First-principles data

[r2SCAN+rVV10] a-SiO2 with an OH site density of 4.1 sites/nm², NH3 adsorbed on a full inhibitor layer of (dimethylamino)trimethylsilane (bound by SiMe3(NMe2) + H* → SiC3H9* + C2H7N; 2.8 per nm²), slab cell with a surface area of 1.45 nm² (remark: one patch of a glass that a learned potential made; the slab has a lower form): shortest adsorbate–surface H–O distance (H of the adsorbate, O of the surface) = 2.24 angstrom, sum of the Bader net atomic charges over the adsorbed molecule = 0.00 e